{"compound": "Fm-3m Ag(111) on Pnnm FeSe2(001), fit 3", "method": "r²SCAN+rVV10", "shortest distance across [Å]": 2.72, "interface dipole [eV]": -0.239}
{"compound": "Ta2Se3(10-1) [P2_1/m]/NiSi3P4(100) [I-42m] junction", "method": "r²SCAN+rVV10", "shortest distance across [Å]": 2.57, "interface dipole [eV]": -0.712}
{"compound": "Ta2Se(001) [P4/nmm]/silver oxide (100) [Pn-3m] junction", "method": "r²SCAN+rVV10", "shortest distance across [Å]": 2.88, "interface dipole [eV]": -0.747}
{"compound": "palladium monosilicide (011) [Pnma]/bismuth selenide (0001) [R-3m] junction", "method": "r²SCAN+rVV10", "shortest distance across [Å]": 2.35, "interface dipole [eV]": 0.0294}
{"compound": "titanium aluminide (001) [P4/mmm]/gallium antimonide (100) [F-43m] junction", "method": "r²SCAN+rVV10", "shortest distance across [Å]": 2.67, "interface dipole [eV]": 0.587}
{"compound": "AlInN2(010) [Pmc2_1] [wurtzite (10-10)]/BaAu2P4(001) [Fddd] junction", "method": "r²SCAN+rVV10", "shortest distance across [Å]": 1.75}
{"compound": "silicon(111) [Fd-3m]/potassium oxide (111) [Fm-3m] junction", "method": "r²SCAN+rVV10", "shortest distance across [Å]": 3.34}
{"compound": "P4/mmm Ba2Nb5O9(001) on R-3m Sb2Te2Se(0001)", "method": "r²SCAN+rVV10", "shortest distance across [Å]": 3.27, "interface dipole [eV]": -2.29}
{"compound": "Co2FeAl(110) [Fm-3m]/niobium diarsenide (001) [C2/m] junction", "method": "r²SCAN+rVV10", "shortest distance across [Å]": 2.35, "contact potential [eV]": 0.868}
{"compound": "Hf3AlN(001) [Cmcm]/cadmium sulfide (110) [F-43m] junction", "method": "r²SCAN+rVV10", "shortest distance across [Å]": 2.46, "interface dipole [eV]": -0.947}
{"compound": "CoPt(100) [P4/mmm]/MgAl2Se4(0001) [R-3m] junction", "method": "r²SCAN+rVV10", "shortest distance across [Å]": 2.49, "interface dipole [eV]": 0.834}
{"compound": "Fm-3m CoSi2(110) on P-4m2 Si3Ge(112) [diamond structure (110)]", "method": "r²SCAN+rVV10", "shortest distance across [Å]": 2.30, "interface dipole [eV]": 0.169}
{"compound": "P63/mcm Ti5Si3(0001) on P63/m Si3N4(0001)", "method": "r²SCAN+rVV10", "shortest distance across [Å]": 2.10, "interface dipole [eV]": -1.23}
{"compound": "platinum manganese (101) [P4/mmm]/strontium orthovanadate (0001) [R-3m] junction", "method": "r²SCAN+rVV10", "shortest distance across [Å]": 2.25, "interface dipole [eV]": 3.89}
{"compound": "magnesium oxide (100) [Fm-3m]/silica(001) [I-42d] junction", "method": "r²SCAN+rVV10", "shortest distance across [Å]": 1.64, "interface dipole [eV]": -3.58}
{"compound": "P63/mmc AlTi4N3(0001) on I-4 BAsO4(100)", "method": "r²SCAN+rVV10", "shortest distance across [Å]": 1.91, "interface dipole [eV]": -1.71}